Computed values

crystal; symmetry; system; functional; tensile surface stress τ averaged over in-plane directions [N/m]
Y2PdCuAl4; Amm2; (100) surface plane, outermost layer half a layer of YCu, subsurface Al; DFT (r2SCAN); 1.5
strontium zirconium selenide (SrZrSe3); Pnma; (101) surface plane, outermost layer Se, subsurface Sr; r2SCAN+rVV10; 0.3
LaRhIn2; Cmcm; (001) surface plane, outermost layer In, subsurface LaRh; DFT (r2SCAN); 0.8
PdO2; P42/mnm; (001) surface, ending in half a plane of PdO2 over PdO2; DFT (r2SCAN); 1.1
CoIn2; P-1; (11-1) surface plane, outermost layer In, subsurface Co; DFT (r2SCAN); 1.5
Cd3TeSe2; Fdd2; (100) surface plane, outermost layer Cd, subsurface CdTeSe2; r2SCAN+rVV10; 0.3
DyCuSi; P63/mmc; (10-12) surface, ending in CuSi over 2 Dy; DFT (r2SCAN); 1.6
FeB-type titanium monoboride; -; (100) surface plane, outermost layer Ti, subsurface B; DFT (r2SCAN); 1.1